Simulation summary

When a C atom (bonded to 3 Si at 1.84 to 1.88 Å; 2.6 Å from the defect's centre; 1.0 Å into the 4H-SiC from the interface at the C face (000-1) of 4H-SiC) at interstitial H (charge 0; spin moment 1 μB; 1.0 Å into the amorphous SiO2 from the interface at the C face (000-1) of 4H-SiC) in a stack of nitrided SiO2 on the polar faces of 4H-SiC is calculated with HSE06 (remark: one small model of the interface; the H stays a proton, with its electrons on the stack's own atoms), the intrinsic-atomic-orbital (IAO) charge of C (ground state) is -0.82 e.